{"compound": "bare Si0.5Ge0.5(100), with buckled dimers (p(2×2))", "system": "Si atom (in SiH3; bonded to 3 H, and to Ge of the surface) of reacted Si2H6 (split into SiH3 (on Si) and SiH3 (on Ge)), coverage 0.82 per nm²", "method": "HSE06 ΔSCF on r2SCAN+rVV10 geometries", "remark": "its lab check passed, but had no case like this; one random arrangement of the alloy; other products may be lower", "EB(Si 2p3/2) (adsorbate-free surface E_vac = 0, calibrated to one experimental line) [eV]": 105.10, "silicon 2p3/2 core-electron binding energy shift (ΔCEBE) from the same level in the substrate [eV]": 0.88}
{"compound": "sinoite (disilicon dinitride oxide)", "system": "B on the O site", "method": "HSE06 hybrid DFT", "remark": "the host's gap may be too narrow", "(1-/2-) CTL above the VBM [eV]": 5.21, "(1-/2-) CTL below the CBM [eV]": 1.39, "(2-/3-) CTL above the VBM [eV]": 6.04, "(2-/3-) CTL below the CBM [eV]": 0.55}
{"compound": "amorphous indium-zinc oxide (1:1 In:Zn)", "system": "In atom (bonded to 5 O and 1 H; to 5 O without the defect; 1.92 Å from the defect) at an O vacancy with one H 4.1 Å away (charge -1; as H on metal; the missing O was bonded to 2 In and 2 Zn; the metals nearest to the vacant site are Zn at 1.6 Å, In at 1.8 Å, In at 2.5 Å, In at 3.1 Å and Zn at 3.3 Å)", "method": "r2SCAN meta-GGA", "remark": "such values missed their lab check, which had only other elements; a learned potential made the glass; metals trap two of the electrons, and in HSE06 such forms are almost never as stable as charge +1", "nuclear quadrupole interaction constant C_Q(¹¹⁵In) [MHz]": -195, "EFG asymmetry parameter η": 0.15}
{"compound": "protolytic elimination of HCl from MoCl₄ + CH₃SH to form Mo(CH₃S)Cl₃ in the gas phase", "method": "ωB97X-D3(BJ)", "bond length r(Mo–Cl) (reactant 1, reacting bond) [Å]": 2.22, "Mayer bond order of the reacting Mo-Cl bond in the first reactant": 1.12, "Hirshfeld charge of Mo in the first reactant [e]": 0.61, "H–S interatomic distance for the bond undergoing reaction in the second reactant [Å]": 1.34, "H-S Mayer BO (reacting bond, reactant 2)": 0.98}